Simulation summary

According to GGA-PBEsol, a neutral Li interstitial in LiHS (Ama2) (48-atom cell, from the pure elements) has an E_form of 0.7 eV. According to GGA-PBE, a neutral lanthanum antisite on the iridium site in La2Ir2I (P6_3/mmc) (30-atom supercell, referenced to the pure elements) has an E_form of 2.6 eV. According to GGA-PBE, a neutral Sn vacancy (site 1 of 2) in LiSbSn2O6 (R3) (30-atom cell, from the pure elements) (remark: doubtful) has an E_form of 2.8 eV. At the PBE+D3(BJ) level, a neutral vacant niobium site in NbS2 (P6_3/mmc) (24-site supercell, μ_S at the S-rich limit) shows an E_form of 2.3 eV.